With DFT (LDA), we obtain for a sheet of CdI2-type MgI2 (P-3m1) (3 layers) a computed smallest direct gap of 3.946 eV.

Calculations on a (1 1 1) slab of vacancy-ordered double perovskite cesium tellurium iodide (6.7 Å thick film) with HSE06@PBE yield a computed smallest direct gap of 2.414 eV.

Calculations on the (100) surface of orthorhombic ZnSiN2 (Pna21) (13.2 Å film) with HSE06@PBE yield a computed smallest direct gap of 3.397 eV.

Calculations on a (11-20) slab of InGa2As2Sb (P3m1) (8.5 Å thick film) with HSE06+D3(BJ) yield a computed smallest direct gap of 1.547 eV.